{"formula": "CsBaBi", "sg": "Pnma", "case": "temperature: 300", "xc": "Boltzmann equation in r2SCAN", "average κ_L (r2SCAN, 300 K) [W/(m·K)]": 0.65, "κ_lat along the lowest-conductivity axis (T = 300 K, BTE, r²SCAN) [W/(m·K)]": 0.49, "anisotropy factor κ_lat(max)/κ_lat(min) at T = 300 K from the BTE with the r2SCAN meta-GGA": 1.67, "mean relative spectral width of the phonon modes at 300 K from Boltzmann transport theory at the r²SCAN level [%]": 2.13, "ratio of coherence conductivity κ_c to total lattice thermal conductivity κ_L at 300 K (BTE with the r2SCAN functional) [%]": 9.20}
{"formula": "Al3Cu9Sn", "sg": "P-43m", "xc": "r2SCAN", "width of the photon-energy range with indefinite permittivity [eV]": 0.00, "CIE 1976 a,b chroma": 3, "lightness index L*": 82, "a*": 1, "color coordinate b*": -3, "smallest principal value of ħω_p [eV]": 3.97}
{"formula": "GeMgO6W", "sg": "P4_2nm", "xc": "r2SCAN+U", "bulk modulus B [GPa]": 203}
{"formula": "In2MgSe4", "sg": "R-3m", "xc": "HSE06+D3", "net magnetization [μ_B/atom]": 0.00}
{"formula": "1:2 ordered perovskite Ba3MgNb2O9", "case": "gap: HSE06, wavelength: 193, period: 100, width: 30, height: 150", "xc": "an index that was given by hand", "remark": "with an index that was given by hand", "extinction ratio of the wire-grid polariser at a wavelength of 193 nm [dB]": 59.5, "optical transmission through the wire-grid polarizer (WGP) at 193 nm [%]": 28, "n (film, λ = 193 nm)": 2.21, "Im(ñ) of the film at 193 nm": 1.18}
{"formula": "AgN4Pa3S2", "sg": "P-3m1", "xc": "HSE06, of the electrons alone, at long wavelengths", "double refraction": 0.050, "n": 2.931}
{"formula": "CrFe2O6V", "sg": "R3", "xc": "r2SCAN+U", "lowest Γ-point optical phonon frequency across both magnetic orders [cm-1]": 188, "zone-center phonon frequency shift due to spin-phonon coupling [cm-1]": 44}
{"formula": "CsGe8H", "sg": "P2/m", "xc": "HSE06", "calculated minimum direct band gap [eV]": 0.96}
{"formula": "AlCaGa2N3O", "sg": "P6_3mc", "xc": "r2SCAN", "electronic contribution to the dielectric constant from r2SCAN": 4.72}
{"formula": "GeHf2O8Zr", "sg": "I-42m", "xc": "r2SCAN", "net magnetization [μ_B/atom]": 0.00}
{"formula": "Be4Cu3Rh (110) surface", "sg": "Im-3m", "xc": "r2SCAN", "γ_surf [J/m^2]": 1.93}
{"formula": "TbGaF4", "sg": "Cm", "case": "(001) surface", "xc": "r2SCAN", "γ_surf [J/m^2]": 0.02}